r²SCAN+rVV10 predicts that the band of the bend of OH bonded to Ga and In (the highest in wavenumber of 4 such; one mode per cell) at the reacting site before the step O-SiH2(NEt2)* + H2O → O-SiH2(OH)* + HNEt2 (earlier: SiH2(NEt2)2 binds at O-H and loses NEt2 as HNEt2) on a-InGaZnO4 terminated by OH at an areal density of 6.9 nm⁻² (1.2 nm² cell) (remark: one small patch, and a learned potential made the glass) has a band composition (share of the assigned motion) of 64 %.
optB88-vdW//rev-vdW-DF2 gives SiBr2I2 adsorbed on tetragonal MoSi2(110) with mixed Mo/Si termination (remark: the same calculation in rev-vdW-DF2 missed its lab check on binding energies) a harmonic free energy of adsorption at 10 Pa and 200 °C of -1.63 eV, a harmonic free energy of adsorption at 10 Pa and 300 °C of -1.36 eV and a harmonic free energy of adsorption at 10 Pa and 400 °C of -1.09 eV.